Computed values

## amorphous indium zinc oxide with an atomic In:Zn ratio of 1:5, Zn atom (bonded to 4 O; 2.39 Å from the defect) at two interstitial H from a split H2 (charge 0; as one H on metal and a hydroxyl; the metals nearest to either H are Zn at 1.7 Å, Zn at 1.7 Å, Zn at 2.3 Å, Zn at 2.4 Å and Zn at 2.6 Å)
r²SCAN results
remark: not checked against measurements; a learned potential made the glass; with the core hole its sign may differ
initial-state chemical shift of the Zn 1s binding energy from its mean in the defect-free film: 0.49 eV
initial-state ΔBE(Zn 1s) vs. the same atom without the defect: 0.54 eV